At the GGA-PBEsol level, GaAl4As5 (I-4m2) (+2% uniaxial strain along [110]) shows a calculated smallest direct gap of 1.244 eV.